Calculated properties

Within r2SCAN+U, FePt2ScO6 (#66) is found to have a magnetic moment of 0.0 μB/atom.

Within r2SCAN, LaGaO (P4/nmm) is found to have a magnetic moment of 0.0 μB/atom.

YSnS2 (#166) was studied in r2SCAN+rVV10, where its magnetic moment equals 0.0 μB/atom.

Ge3Se4 (#166) was studied in r2SCAN+D3, where its magnetic moment equals 0.0 μB/atom.

ZnGaAl2 (#123) was studied in vdW-DF-cx, where its magnetic moment equals 0.0 μB/atom.

Within r2SCAN, Mg2SnO4 (Cmmm) is found to have a magnetic moment of 0.0 μB/atom.

Sr3Ca6Sn2GeS12 (#25) was studied in r2SCAN+rVV10, where its magnetic moment equals 0.0 μB/atom.

Within r2SCAN, zinc-blende GaP is found to have a magnetic moment of 0.0 μB/atom.

Within r2SCAN, Ra4SnBi (#107) is found to have a magnetic moment of 0.1 μB/atom.

Within r2SCAN, Pt2Si (#139) is found to have a magnetic moment of 0.0 μB/atom.

Ac5InTe4 (#87) was studied in r2SCAN+rVV10, where its magnetic moment equals 0.0 μB/atom.

Within r2SCAN, AlSi6As (#156) is found to have a magnetic moment of 0.0 μB/atom.